Computed values

gas-phase reaction Hf(CH3)2Cp2 + B(OH)(OSiH3)2 → Hf(OB(OSiH3)2)(CH3)Cp2 + CH4, second reactant: a molecular model of boron's hydroxyl; surface modeled: silica by transition-state theory with Eckart tunneling on ωB97M-V//ωB97X-D3(BJ) (remark: not checked against measurements) => log10(k∞/cm³ molecule⁻¹ s⁻¹) at 100 °C -20.8, log10(k∞/cm³ molecule⁻¹ s⁻¹) at 200 °C -20.1, log10(k∞/cm³ molecule⁻¹ s⁻¹) at 300 °C -19.7, log10(k∞/cm³ molecule⁻¹ s⁻¹) at 400 °C -19.3